First-principles data

* RbLuO2 in P63/mmc, (11-20) surface, 8.5 Å film: BEEF-vdW (remark: doubtful: it includes the strain energy of another functional's geometry) surface energy 0.9 J m-2
* (010)-oriented CdSn5Se6 surface in C2/m, no. 12, 12.5 Å film: r2SCAN electron affinity χ 3.8 eV
* (100)-oriented LuAgTe2 surface in P-421m, no. 113, 6.9 Å film: r²SCAN+SOC E_vac − E_VBM 5.7 eV
* Rb2FeF5 in P4/mmm, no. 123, neutral fluorine vacancy (2-fold site), 32-atom cell: r2SCAN (remark: not the ground state) net magnetic moment of the simulation cell (spin only) 19 μ_B, maximum local spin moment 4.160 μ_B
* Mg9GaSn2 in P4/mmm, Zn substituting for Sn, 1 in 8: PET-MAD-S 1.6 (machine-learned potential) energy of substitution 0.6 eV
* Mg2ScVO6 in R3, neutral Sc vacancy, 40-atom cell: r2SCAN net magnetic moment of the simulation cell (spin only) 2.997 μ_B, maximum local spin moment 0.602 μ_B
* Ba3NiO4 in R-3c, no. 167, fluorine dopant on an oxygen site (next to 6 Ba), 1 in 16: r2SCAN lattice constant a 7.824 angstrom, cell parameter along the c axis 16.67 angstrom, avg. dopant–NN distance (6 neighbors) 2.824 angstrom, relative change in volume per atom -0.129 %
* Sr2PdAl in R3m, neutral Pd vacancy, 28-atom cell: HSE06 DOS within ~0.4 eV of EF 0.725 states/eV per atom
* RhCo in P4/mmm, no. 123: BEEF-vdW magnetization M 1.3 μB/atom
* Nb3WSi2C6 in P3m1, neutral C vacancy (site 1 of 6), 36-atom cell, from the pure elements: HSE06 (remark: doubtful: it includes the strain energy of another functional's geometry) energy of formation 1.9 eV
* HfTa2Ge2 in P4/mbm, (100) surface, 13.9 Å film: PBEsol work function φ 4.4 eV
* ScAs, (001) film, about 14 Å thick, with Lu for the outermost Sc: PBEsol work function φ 4.2 eV
* Ag3VS3Se in R3m, no. 160, neutral silver vacancy, 32-atom cell, from the pure elements: r2SCAN (remark: doubtful: it includes the strain energy of another functional's geometry) energy of formation 0.5 eV
* Ru5Ni3 in P3m1, no. 156, copper dopant on a ruthenium site (site 2 of 5), 20% Cu: r²SCAN-L (remark: doubtful: the cells may be in different spin or electronic states, so their differences needn't come from the stated change) DOS within ~0.4 eV of EF 1.223 states/eV per atom
* MgZrSb in P4/nmm, (001) surface, 14.7 Å film: WC work function φ 3.8 eV
* ZrPtIn5 in P4/mmm, no. 123, palladium dopant on a platinum site, 1 in 4: r2SCAN energy of substitution 0.2 eV
* V2MnPd8 in C2/m, (100) surface, 13.2 Å film: r2SCAN work function φ 4.1 eV
* AgSn5Sb4 in Fmmm, no. 69, indium dopant on a tin site (next to 1 Ag and 5 Sb), 1 in 15: r2SCAN lattice constant a 6.052 angstrom, lattice constant b 6.077 angstrom, cell parameter along the c axis 30.44 angstrom, avg. dopant–NN distance (6 neighbors) 3.036 angstrom, relative change in volume per atom -0.066 %
* Ag6Cu in Fmmm, no. 69: WC DOS within ~0.4 eV of EF 0.258 states/eV per atom
* PdSn2 in Fm-3m, no. 225, neutral palladium-on-tin antisite, 24-atom cell, Sn-rich: PET-OMat-S (machine-learned potential) energy of formation 0.8 eV
* Mn3Cr3Fe5Si5 in R3m: MACE-MPA-0 (machine-learned potential) compression modulus 179 GPa
* YNiSn in P31m, no. 157, arsenic dopant on a tin site, 1 in 9: MACE-MPA-0 (machine-learned potential) energy of substitution -0.3 eV
* ZrPtSe2Te2 in P3m1, no. 156, iodine dopant on a selenium site (next to 3 Zr), 1 in 8: PET-OMat-S (machine-learned potential) (remark: doubtful: it includes the strain energy of another functional's geometry) energy of substitution 0.5 eV
* (110)-oriented Pd4Cu5 surface in I4/mmm, no. 139, 11.3 Å film: WC surface energy 2.0 J m-2
* (100)-oriented Zr2PtGa2 surface in P4/mbm, no. 127, 13.0 Å film: MACE-MPA-0 (machine-learned potential) surface energy 1.6 J m-2
* open-framework Si (Si24), substitutional chlorine dopant (site 1 of 3), 1 in 60: PBEsol energy of substitution 1.7 eV
* Sc3VRu4 in P4/mmm, no. 123, hafnium dopant on a scandium site (14-fold site), 1 in 12: r²SCAN+SOC DOS within ~0.4 eV of EF 0.509 states/eV per atom
* (11-20)-oriented SnGe3Se3Te surface in R3m, no. 160, 10.1 Å film: r2SCAN E_vac − E_VBM 5.0 eV
* CdAs2 in I4122, Nb substituting for Cd, 1 in 8: MS2 (remark: doubtful: it includes the strain energy of another functional's geometry) energy of substitution 1.6 eV
* Ta2NbP in Cmcm, no. 63: PBEsol (remark: without LO-TO splitting) highest optical phonon frequency at Γ 409 cm⁻¹
* ScNi2Sb in P63/mmc, (10-10) surface, 3.6 Å film: r²SCAN+rVV10 DOS within ~0.2 eV of EF 0.562 states/eV per atom
* (110)-oriented BaZn2 surface in Imma, no. 74, 6.3 Å film: AM05 DOS within ~0.2 eV of EF 0.867 states/eV per atom